First-principles data

- baddeleyite-type hafnia, Al(Hf) center, charge 0, spin 1/2, about C1 symmetry, nucleus: Hf with 7 O at 2.03 to 2.29 Å, 2.29 Å from the atom with the most spin: DD-PBE0 on HSE06 geometries (remark: a lower, rearranged state exists; the isotropic part lacks core polarization) isotropic ¹⁷⁷Hf hyperfine coupling a -14.7 MHz, axial ¹⁷⁷Hf hyperfine coupling b (A∥ = a + 2b) -0.77 MHz
- HZO [No. 7], La(Hf) center, polar orthorhombic phase, Hf and Zr in alternate (001) planes, charge +1, spin 1, about C1 symmetry, nucleus: Hf with 7 O at 2.02 to 2.25 Å, 7.2 Å from the atom with the most spin: DD-PBE0 on HSE06 geometries (remark: a lower, rearranged state exists; the defect's images may have set the spin's place; the isotropic part lacks core polarization) isotropic ¹⁷⁷Hf hyperfine coupling a -11.8 MHz, axial ¹⁷⁷Hf hyperfine coupling b (A∥ = a + 2b) -0.43 MHz